Simulation summary

tetragonal CuGaCl4 (space group #112) was studied in the study of doping limits (r2SCAN, against HSE06's band edges), where its depth of the n-type pinning level below the bottom of the conduction band equals 2.15 eV, its p-type doping limit above the VBM equals -0.11 eV and its larger of the doping-limit offsets EC − E_lim(n) and E_lim(p) − EV equals 2.15 eV.
Within the study of doping limits (r2SCAN+rVV10, against HSE06's band edges), monoclinic NaAsSeS (space group #9) is found to have a depth of the n-type pinning level below the bottom of the conduction band of -0.41 eV and a p-type doping limit above the VBM of -0.16 eV.
Within the study of doping limits (r2SCAN, against HSE06's band edges), monoclinic LiTaSe3 (space group #5) is found to have a depth of the n-type pinning level below the bottom of the conduction band of -0.03 eV and a p-type doping limit above the VBM of 0.66 eV.
Within the study of doping limits (r2SCAN+rVV10, against HSE06's band edges), tetragonal Zn5TeSe4 (space group #82) is found to have a depth of the n-type pinning level below the bottom of the conduction band of 0.05 eV and a p-type doping limit above the VBM of -0.30 eV.
orthorhombic Ba2HgO2Cl2 (space group #64) was studied in the study of doping limits (r2SCAN, against HSE06's band edges), where its depth of the n-type pinning level below the bottom of the conduction band equals 2.14 eV.
orthorhombic CsTl2I3 (space group #71) was studied in the study of doping limits (r2SCAN+rVV10, against HSE06's band edges), where its depth of the n-type pinning level below the bottom of the conduction band equals 0.49 eV and its p-type doping limit above the VBM equals 0.25 eV.
Within the study of doping limits (r2SCAN, against HSE06's band edges), hexagonal BaH2 is found to have a depth of the n-type pinning level below the bottom of the conduction band of -0.44 eV, a p-type doping limit above the VBM of 1.75 eV and a larger of the doping-limit offsets EC − E_lim(n) and E_lim(p) − EV of 1.75 eV.
Within the study of doping limits (r2SCAN, against HSE06's band edges), cotunnite HfO2 (space group Pnma) is found to have a depth of the n-type pinning level below the bottom of the conduction band of -0.31 eV and a p-type doping limit above the VBM of 1.21 eV.
Within the study of doping limits (r2SCAN+rVV10, against HSE06's band edges), chalcopyrite LiGaTe2 (space group I-42d) is found to have a depth of the n-type pinning level below the bottom of the conduction band of 0.89 eV.
Zn3In2Se6 (space group R3) was studied in the study of doping limits (r2SCAN+rVV10, against HSE06's band edges), where its depth of the n-type pinning level below the bottom of the conduction band equals 0.22 eV and its p-type doping limit above the VBM equals 0.72 eV.
monoclinic Sr2MgTeO6 (space group #12) was studied in the study of doping limits (r2SCAN, against HSE06's band edges), where its depth of the n-type pinning level below the bottom of the conduction band equals 0.63 eV.
tetragonal Cu2SnCl4 (space group #97) was studied in the study of doping limits (r2SCAN+rVV10, against HSE06's band edges), where its depth of the n-type pinning level below the bottom of the conduction band equals 1.69 eV.